{"formula": "LuMnO₃ (lutetium manganite)", "sg": "Pnma", "xc": "r2SCAN+U+rVV10", "D_calc [g/cm^3]": 8.47}
{"formula": "Tl2ZnBr4", "sg": "P21", "xc": "r2SCAN+rVV10", "bulk modulus [GPa]": 17}
{"formula": "Ti₃MoSi₈", "sg": "C222", "xc": "DFT (r2SCAN)", "D_calc [g/cm^3]": 4.67, "energy above the convex hull of competing phases [meV/atom]": 26, "cohesive energy E_c [eV per atom]": 5.25, "electronic DOS g(E_F) [per eV per atom]": 0.28}
{"formula": "(1 1 0)-oriented Ti₃Pt surface", "sg": "Pm-3m", "xc": "DFT (r2SCAN)", "surface formation energy [J/m²]": 2.1}
{"formula": "DyAuSi", "sg": "P6₃mc", "xc": "DFT (r2SCAN)", "energy released on O₂ uptake [eV per molecule]": 9.91, "O₂ uptake by weight in the first reaction step [%]": 1.5}
{"formula": "CaCrF₄", "sg": "I4/mcm", "xc": "DFT (PBE)", "D_calc [g/cm^3]": 3.44, "energy above the convex hull of competing phases [meV/atom]": 62, "cohesive energy E_c [eV per atom]": 4.86}
{"formula": "VOF2·H2O", "sg": "Pc", "xc": "r2SCAN+rVV10", "total magnetic moment per atom [μB per atom]": 0.0}
{"formula": "K₄FeCrS₄", "sg": "I222", "xc": "DFT (r2SCAN)", "ΔH_f [eV per atom]": -1.2}
{"formula": "Sc₃Ni₃Ga₂Si", "sg": "P-62m", "xc": "DFT (r2SCAN)", "D_calc [g/cm^3]": 5.79, "energy above the convex hull of competing phases [meV/atom]": 87, "cohesive energy E_c [eV per atom]": 4.71, "electronic DOS g(E_F) [per eV per atom]": 0.57}
{"formula": "YNi₃Sn₂", "sg": "P-62m", "xc": "DFT (r2SCAN)", "total magnetic moment per atom [μB per atom]": 0.0}
{"formula": "LuCuSe2", "sg": "P3m1", "xc": "r2SCAN+D4", "D_calc [g/cm^3]": 7.49, "energy above the convex hull of competing phases [meV/atom]": 19, "experiment": "LuCuSe2 (trigonal, P-3): density = 7.35 g/cm³ (X-ray)"}
{"formula": "CrO₂ (chromium dioxide)", "sg": "I4/m", "xc": "DFT (r2SCAN)", "total magnetic moment per atom [μB per atom]": 0.7, "experiment": "CrO2 (P42/mnm): saturation moment per atom = 0.677 μB (extrapolated to 0 K)"}
{"formula": "ordered Cs₀.₅K₀.₅RhTe₂", "sg": "R-3m", "xc": "DFT (r2SCAN)", "G-modulus [GPa]": 25, "Young modulus [GPa]": 62}
{"formula": "K₂CuGaCl₆", "sg": "Fm-3m", "xc": "r2SCAN+rVV10", "total magnetic moment per atom [μB per atom]": 0.0}
{"formula": "NiMn2O5", "sg": "P-1", "xc": "DFT (PBE)", "ΔH_f [eV per atom]": -1.4}
{"formula": "LiCuS", "sg": "P4₂/mmc", "xc": "r2SCAN+rVV10", "ΔH_f [eV per atom]": -0.7}
{"formula": "AuZn₂GaPo₄", "sg": "I-4", "xc": "r2SCAN+rVV10", "D_calc [g/cm^3]": 8.00, "cohesive energy E_c [eV per atom]": 2.63, "electronic DOS g(E_F) [per eV per atom]": 0.007}
{"formula": "Rb₂AgRhCl₆", "sg": "Fm-3m", "xc": "HSE06 under pressure (with r2SCAN+rVV10's cells and pressures)", "HSE06 volume deformation potential of the minimum direct band gap [eV]": -0.24}
{"formula": "Ba₂Pb(OH)₆", "sg": "R-3", "xc": "r2SCAN+rVV10", "cell volume per atom [A^3/atom]": 12}
{"formula": "CsFeF₄", "sg": "Cmcm", "xc": "DFT (PBE)", "total magnetic moment per atom [μB per atom]": 0.0}
{"formula": "VBrCl", "sg": "I4₁md", "xc": "r2SCAN+U", "maximum spin polarization of the current over all directions [%]": 0.0, "maximum altermagnetic splitting ΔE_max [eV]": 0.00, "average altermagnetic spin splitting [eV]": 0.000, "energy by which the lowest altermagnetic ordering is favored over its best non-AM competitor [meV per magnetic atom]": -0.2}
{"formula": "Na₄Mn₃As₂Se₂", "sg": "Cmm2", "xc": "DFT (r2SCAN)", "ΔH_f [eV per atom]": -0.8}
{"formula": "CsFeSe2", "sg": "I-42d", "xc": "r2SCAN+rVV10", "maximum local magnetic moment [μB]": 3.42, "net magnetization [T]": 0.00}
{"formula": "Cs5Fe2(N3)F10", "sg": "C2/m", "xc": "r2SCAN+U", "maximum local magnetic moment [μB]": 4.04, "net magnetization [T]": 0.00, "min(E_non-FM) − E_FM [meV per magnetic atom]": -15}
{"formula": "Gd₂YS₄", "sg": "P4/mmm", "xc": "DFT (r2SCAN)", "maximum local magnetic moment [μB]": 6.99, "net magnetization [T]": 0.00, "magnitude of the spin polarisation of the Fermi-level density of states [%]": 0.0, "min(E_non-FM) − E_FM [meV per magnetic atom]": -9}
{"formula": "FeVS₂", "sg": "P-3m1", "xc": "DFT (r2SCAN)", "total magnetic moment per atom [μB per atom]": 0.0}
{"formula": "LaCo₂Sb₂", "sg": "P4/nmm", "xc": "DFT (PBE)", "total magnetic moment per atom [μB per atom]": 0.1}
{"formula": "Cs₂GeI₆", "sg": "Fm-3m", "xc": "hybrid DFT (HSE06)", "total magnetic moment per atom [μB per atom]": 0.0}
{"formula": "Y₃Co₃Fe₂O₁₂", "sg": "Ia-3d", "xc": "r2SCAN+U", "total magnetic moment per atom [μB per atom]": 0.1}
{"formula": "Na₂GeO₃ (sodium germanate)", "sg": "Cmc2₁", "xc": "r2SCAN+U", "D_calc [g/cm^3]": 3.35, "energy above the convex hull of competing phases [meV/atom]": -60, "experiment": "density = 3.31 g/cm³ (orthorhombic)"}
{"formula": "KOsO₃", "sg": "Fd-3m", "xc": "r2SCAN+rVV10", "D_calc [g/cm^3]": 6.69, "cohesive energy E_c [eV per atom]": 5.06}
{"formula": "YMn₂B₂", "sg": "I4/mmm", "xc": "DFT (r2SCAN)", "D_calc [g/cm^3]": 5.88, "cohesive energy E_c [eV per atom]": 4.98, "electronic DOS g(E_F) [per eV per atom]": 0.418}